Within HSE, Na2BaSrAs2 (P4/nmm) is found to have a calculated band gap Eg of 1.04 eV.